{"formula": "TlRhNpSe3", "sg": "Cmcm", "xc": "r2SCAN+rVV10", "volume [Å³/atom]": 25.0}
{"formula": "Ba1 In1 P1 Ru1", "sg": "P4/nmm", "xc": "r2SCAN+rVV10", "volume [Å³/atom]": 25.3}
{"formula": "Al3 Pd1 Y1", "sg": "Pnma", "xc": "DFT (r2SCAN)", "volume [Å³/atom]": 18.8}
{"formula": "Au1 Se3 Sr1 Y1", "sg": "Cmcm", "xc": "r2SCAN+rVV10", "volume [Å³/atom]": 25.0}